compound & space group & case & functional & remark & result \\
\hline
4H-SiC & - & C_{Si}-S_{C} complex, 4H polytype, charge +1, spin 1/2, on the hexagonal site of C and the quasi-cubic site of Si, about Cs symmetry, nucleus: Si with 4 C at 1.87 to 1.90 Å, 2.63 Å from the atom with the most spin & r²SCAN on HSE06 geometries & - & atomic spin population (Voronoi partitioning) 0.027 electrons \\
Ge & - & Pt_{Ge} center, at the measured lattice, charge -1, spin 1/2, about Cs symmetry, nucleus: Ge with 4 Ge at 2.45 Å, 6.2 Å from the atom with the most spin, mean of 2 alike & PBEsol on HSE06 geometries & not a gapped ground state in this method; sensitive to the k-mesh & atomic spin population (Voronoi partitioning) 0.019 electrons \\
beta-Si3N4 & - & Sc_{Si} center, charge 0, spin 1/2, about Cs symmetry, nucleus: Si with 4 N at 1.71 to 1.74 Å, 1.74 Å from the atom with the most spin, the lower in isotropic coupling's size of 2 such & HSE & - & atomic spin population (Voronoi partitioning) 0.004 electrons; s-orbital spin population in the atom's PAW sphere -0.003 electrons; PAW-sphere p spin population of the atom -0.006 electrons; d-orbital spin population in the atom's PAW sphere 0.007 electrons \\
monoclinic HfO2 & No. 14 & Ba_{Hf}-Ba_{Hf} complex, charge -1, spin 1/2, about C1 symmetry, nucleus: Hf with 8 O at 2.12 to 2.32 Å, 2.32 Å from the atom with the most spin & DD-PBE0 on HSE06 geometries & this charge is never the stable one & atomic spin population (Voronoi partitioning) -0.011 electrons \\
HfZrO4 & Pc & C on O's site next to C on O's site, polar orthorhombic phase, Hf and Zr in alternate (001) planes, charge +1, spin 1/2, on the O site with 2 Hf and 2 Zr at a mean 2.19 Å and the O site with 2 Hf and 2 Zr at a mean 2.19 Å, about C1 symmetry, nucleus: Hf with 7 O at 2.05 to 2.26 Å, 4.72 Å from the atom with the most spin & PBEsol on HSE06 geometries & this charge is never the stable one & atomic spin population (Voronoi partitioning) 0.005 electrons \\
Si & - & Pt_{Si}-Te_{Si} complex, charge +1, spin 1/2, about Cs symmetry, nucleus: Si with 4 Si at 2.35 to 2.36 Å, 5.88 Å from the atom with the most spin, mean of 2 alike & PBEsol on HSE06 geometries & - & atomic spin population (Voronoi partitioning) 0.028 electrons \\
beta-Ga2O3 & No. 12 & Fe_{Ga}-Hf_{Ga} complex, charge +1, spin 5/2, on the Ga site with 6 O at a mean 2.00 Å and the Ga site with 6 O at a mean 2.00 Å, about C1 symmetry, nucleus: Fe with 6 O at 1.92 to 2.18 Å, part of the defect and with the most spin & r²SCAN on HSE06 geometries & - & atomic spin population (Voronoi partitioning) 4.193 electrons \\
corundum (Al2O3) & - & Hg_{Al} center, charge 0, spin 1/2, about C1 symmetry, nucleus: Hg with 6 O at 2.05 to 2.31 Å, part of the defect, 2.2 Å from the atom with the most spin & HSE & - & atomic spin population (Voronoi partitioning) 0.243 electrons; s-orbital spin population in the atom's PAW sphere -0.022 electrons; PAW-sphere p spin population of the atom -0.015 electrons; d-orbital spin population in the atom's PAW sphere 0.262 electrons \\
hexagonal La2O3 & P-3m1 & Al on La's site next to Ge on La's site, charge 0, spin 1/2, about C1 symmetry, nucleus: La with 7 O at 2.38 to 2.80 Å, 5.42 Å from the atom with the most spin & DD-PBE0 on HSE06 geometries & this charge is never the stable one & atomic spin population (Voronoi partitioning) 0.003 electrons \\
monoclinic ZrO2 & P21/c & Cl on O's site next to F on O's site, charge -1, spin 1/2, on the O site with 3 Zr at a mean 2.09 Å and the O site with 3 Zr at a mean 2.09 Å, about C1 symmetry, nucleus: F with 3 Zr at 2.16 to 2.35 Å, part of the defect, 4.63 Å from the atom with the most spin & PBEsol on HSE06 geometries & this charge is never the stable one & atomic spin population (Voronoi partitioning) 0.002 electrons \\
zinc-blende SiGe & F-43m & Pd on Si's site, an ordered alloy, charge -1, spin 1/2, about C1 symmetry, nucleus: Ge with 3 Si at 2.38 to 2.41 Å and 1 Pd at 2.42 Å, 2.42 Å from the atom with the most spin & PBEsol on HSE06 geometries & not the lowest state that a search found; the ground state is unsure; sensitive to the k-mesh & atomic spin population (Voronoi partitioning) 0.092 electrons \\
AlN & - & Au_{Al} center, charge 0, spin 1, about C1 symmetry, nucleus: Au with 4 N at 2.11 to 2.18 Å, part of the defect and with the most spin & DD-PBE0 on HSE06 geometries & - & atomic spin population (Voronoi partitioning) 0.628 electrons \\
GaAs & - & vanadium dopant on a Ga site, charge -1, spin 3/2, about C3v symmetry, nucleus: As with 4 Ga at 2.44 to 2.45 Å, 6.31 Å from the atom with the most spin, mean of 3 alike & HSE & - & atomic spin population (Voronoi partitioning) 0.009 electrons; s-orbital spin population in the atom's PAW sphere 0.002 electrons; PAW-sphere p spin population of the atom 0.004 electrons \\
MgO & - & Li_{Mg}-N_{O} complex, charge 0, spin 1, about C2v symmetry, nucleus: Mg with 5 O at 2.03 to 2.12 Å and 1 N at 2.19 Å, 2.19 Å from the atom with the most spin, mean of 4 alike & HSE & - & atomic spin population (Voronoi partitioning) 0.007 electrons; s-orbital spin population in the atom's PAW sphere -0.001 electrons; d-orbital spin population in the atom's PAW sphere 0.002 electrons \\
ZnO & - & Ag_{Zn}-Li_{i} complex, charge +1, spin 1/2, about Cs symmetry, nucleus: Ag with 4 O at 2.03 to 2.38 Å and 1 Li at 2.60 Å, part of the defect and with the most spin & DD-PBE0 on HSE06 geometries & - & atomic spin population (Voronoi partitioning) 0.411 electrons \\
GaP & - & Si_{Ga}-Si_{Ga} complex, charge +1, spin 1/2, about C2v symmetry, nucleus: Ga with 4 P at 2.34 to 2.37 Å, 3.86 Å from the atom with the most spin, mean of 2 alike & DD-PBE0 on HSE06 geometries & - & atomic spin population (Voronoi partitioning) 0.043 electrons \\